Computed values

With transition-state theory on r²SCAN+rVV10, we obtain for the reaction O-[C4H12NSi]* + Ru(EtCp)(dmpd) → O-Ru(EtCp)* + [C4H12NSi]dmpd (Ru(EtCp)(dmpd) = (2,4-dimethylpentadienyl)(ethylcyclopentadienyl)ruthenium) at a full inhibitor layer of bis(dimethylamino)dimethylsilane (bound by SiMe2(NMe2)2 + H* → SiC4H12N* + C2H7N; 2.1 per nm²) on amorphous SiO₂ surface with an OH density of 4.1 nm⁻² (in-plane cell area 1.45 nm², pressure of the gas 10 Pa) (remark: not checked against measurements; from a constrained structure, not a true saddle; one patch of a glass that a learned potential made; the final products' energy is unknown; the slab has a lower form; with estimated vibrations) a log₁₀ of the net reaction rate per surface site (s⁻¹) at 150 °C, side reactions ignored of -40.2, a log₁₀ of the net reaction rate per surface site (s⁻¹) at 250 °C, side reactions ignored of -32.8 and a log₁₀ of the net reaction rate per surface site (s⁻¹) at 350 °C, side reactions ignored of -27.8.